Computed values

crystal; symmetry; theory; result
Br8 Cs3 Sr1 Tl3; R3̄m, #166; r2SCAN+rVV10; "occupation n_5p per Cs atom 6.0; mean energy of the filled cesium 5p states measured from the valence band edge -7.09 eV; occupation n_6s per Tl atom 2.0; mean energy of the filled thallium 6s states measured from the valence band edge -3.23 eV; occupation n_6p per Tl atom 0.8; occupation n_4p per Br atom 5.6"
F8 In2 Zn3; C2/m, #12; r2SCAN+rVV10; "occupation n_2p per F atom 5.7; mean energy of the filled fluorine 2p states measured from the valence band edge -4.99 eV"
KCdSnBr5; C2/c; r2SCAN+rVV10; "occupation n_3p per K atom 6.0; mean energy of the filled potassium 3p states measured from the valence band edge -13.24 eV; occupation n_4d per Cd atom 10; mean energy of the filled cadmium 4d states measured from the valence band edge -8.33 eV; occupation n_5s per Sn atom 2.0; mean energy of the filled tin 5s states measured from the valence band edge -5.05 eV"
C₁₈H₁₄BrNO₂S; P1̄, #2; r2SCAN+rVV10; "occupation n_2p per N atom 3.6; mean energy of the filled nitrogen 2p states measured from the valence band edge -3.30 eV; occupation n_3p per S atom 3.5; mean energy of the filled sulfur 3p states measured from the valence band edge -3.55 eV; occupation n_4p per Br atom 5.0; mean energy of the filled bromine 4p states measured from the valence band edge -2.11 eV"
Ge1 Pd2 Pt1; Fmmm, #69; r2SCAN; "occupation n_4d per Pd atom 9.3; DOS-weighted average of E − EF over occupied Pd 4d states -3.07 eV; occupation n_5d per Pt atom 9.1; DOS-weighted average of E − EF over occupied Pt 5d states -3.33 eV; occupation n_4s per Ge atom 1.5; DOS-weighted average of E − EF over occupied Ge 4s states -9.22 eV"
VPt8Zn2; C2/m; r2SCAN; "occupation n_3d per V atom 3.7; DOS-weighted average of E − EF over occupied V 3d states -2.27 eV; occupation n_5d per Pt atom 9.0; DOS-weighted average of E − EF over occupied Pt 5d states -3.52 eV; occupation n_3d per Zn atom 10; DOS-weighted average of E − EF over occupied Zn 3d states -7.35 eV"
As4 Ca1 Hf1 La2; P2/m, #10; r2SCAN+rVV10; "occupation n_5d per La atom 2.0; occupation n_4f per La atom 0.2; DOS-weighted average of E − EF over occupied La 4f states -1.35 eV; occupation n_5d per Hf atom 2.7; occupation n_4s per As atom 1.6; DOS-weighted average of E − EF over occupied As 4s states -10.01 eV"
Hf2 K3 Li1 Te6; C2/m, #12; r2SCAN+rVV10; "occupation n_3p per K atom 6.0; mean energy of the filled potassium 3p states measured from the valence band edge -14.19 eV; occupation n_5d per Hf atom 2.7; occupation n_5s per Te atom 1.8; mean energy of the filled tellurium 5s states measured from the valence band edge -10.52 eV; occupation n_5p per Te atom 4.8"